At the r²SCAN+U level, NaOsMoO6 [P3, trigonal] shows a mass per unit volume of 5.76 g/cm^3 and a decomposition energy (negative if stable) of 120 meV per atom.
At the r2SCAN level, NbSi2N4 [P6_3/mmc, hexagonal] shows a mass per unit volume of 4.50 g/cm^3, a decomposition energy (negative if stable) of 109 meV per atom, an energy of cohesion of 6.14 eV atom⁻¹ and a Fermi-level density of states of 0.11 per eV per atom.
According to r²SCAN+rVV10, Cs2LiBiF6 [Fm-3m, cubic] has a mass per unit volume of 5.77 g/cm^3, a decomposition energy (negative if stable) of 25 meV per atom and an energy of cohesion of 4.01 eV atom⁻¹.
According to r²SCAN+rVV10, LiBeN [Pmn2_1, orthorhombic] has a mass per unit volume of 2.05 g/cm^3, a decomposition energy (negative if stable) of 5 meV per atom and an energy of cohesion of 4.45 eV atom⁻¹.
At the r2SCAN level, NiW2O6 [P4_2/mnm, tetragonal] shows a mass per unit volume of 9.03 g/cm^3 and an energy of cohesion of 6.20 eV atom⁻¹.
At the r2SCAN level, Y3RuAl3Si2 [P-62m, hexagonal] shows a mass per unit volume of 4.80 g/cm^3, an energy of cohesion of 5.12 eV atom⁻¹ and a Fermi-level density of states of 0.307 per eV per atom.
Experimentally, ZnCr2O4 (Fd-3m) has a density of 5.29 g/cm³ (298 K). According to r²SCAN+U, zincochromite (zinc chromite) has a mass per unit volume of 5.36 g/cm^3 and a decomposition energy (negative if stable) of -66 meV per atom.
According to r2SCAN, Rb4PdZnSb2 [C2/m, monoclinic] has a mass per unit volume of 4.30 g/cm^3, a decomposition energy (negative if stable) of 51 meV per atom and an energy of cohesion of 2.21 eV atom⁻¹.
At the PBE0 level, NaAuSb [Pnma, orthorhombic] shows a mass per unit volume of 7.92 g/cm^3.
According to r2SCAN, Ti2Co [Fd-3m, cubic] has a mass per unit volume of 5.86 g/cm^3, a decomposition energy (negative if stable) of 65 meV per atom, an energy of cohesion of 4.91 eV atom⁻¹ and a Fermi-level density of states of 0.93 per eV per atom.
At the r2SCAN level, K2Ag3Au3S4 [P-3m1, trigonal] shows a mass per unit volume of 5.73 g/cm^3, a decomposition energy (negative if stable) of 40 meV per atom and an energy of cohesion of 3.18 eV atom⁻¹.
Measurements on HfO2 (monoclinic, P21/c) find a cohesive energy of 7.81 eV per atom (atomization enthalpy at 298 K, thermochemical cycle). Measurements on HfO2 (phase not stated) find a density of 10.108 g/cm³ (X-ray diffraction). According to r²SCAN+rVV10, HfO2 [P-3m1] has a mass per unit volume of 8.51 g/cm^3 and an energy of cohesion of 7.67 eV atom⁻¹.
According to r2SCAN, BaAg2Ge2 [P4/nmm] has a mass per unit volume of 7.15 g/cm^3, a decomposition energy (negative if stable) of 95 meV per atom, an energy of cohesion of 3.39 eV atom⁻¹ and a Fermi-level density of states of 0.45 per eV per atom.
According to r2SCAN, LuSeCl [Pmmn] has a mass per unit volume of 5.67 g/cm^3 and an energy of cohesion of 5.02 eV atom⁻¹.
At the r²SCAN+U level, LiCuCrF6 [C2] shows a mass per unit volume of 4.16 g/cm^3 and a decomposition energy (negative if stable) of 14 meV per atom.
According to r2SCAN, brown-phase BaLa2CuO5 has a mass per unit volume of 6.76 g/cm^3, a decomposition energy (negative if stable) of -13 meV per atom and an energy of cohesion of 6.00 eV atom⁻¹.
At the r²SCAN+rVV10 level, LaPI6 [R3, rhombohedral] (spin-unpolarized) shows a mass per unit volume of 4.73 g/cm^3 and an energy of cohesion of 2.89 eV atom⁻¹.
According to r2SCAN, Y2Tc2O7 [Fd-3m, cubic] has a mass per unit volume of 6.04 g/cm^3 and an energy of cohesion of 6.44 eV atom⁻¹.
According to r2SCAN, NaCdAs [P6_3/mmc, hexagonal] has a mass per unit volume of 4.80 g/cm^3 and an energy of cohesion of 2.11 eV atom⁻¹.
At the PBE level, VFeSb [P-3m1, trigonal] shows a mass per unit volume of 8.23 g/cm^3, a decomposition energy (negative if stable) of 266 meV per atom, an energy of cohesion of 4.27 eV atom⁻¹ and a Fermi-level density of states of 0.87 per eV per atom.
At the r2SCAN level, Ta3B8 [C2/m, monoclinic] shows a mass per unit volume of 9.93 g/cm^3, an energy of cohesion of 7.29 eV atom⁻¹ and a Fermi-level density of states of 0.17 per eV per atom.
According to PBE, sodium tungstate (Na2WO4) [P2/c, monoclinic] has a mass per unit volume of 4.50 g/cm^3, a decomposition energy (negative if stable) of 108 meV per atom and an energy of cohesion of 5.36 eV atom⁻¹.
At the r²SCAN+rVV10 level, Na2Mg3C6Cl8 [C2/m, monoclinic] shows a mass per unit volume of 2.26 g/cm^3, a decomposition energy (negative if stable) of 26 meV per atom, an energy of cohesion of 4.87 eV atom⁻¹ and a Fermi-level density of states of 0.00 per eV per atom.
At the r²SCAN+U level, LuCrF6 [Fm-3m] shows a mass per unit volume of 4.32 g/cm^3 and a decomposition energy (negative if stable) of 35 meV per atom.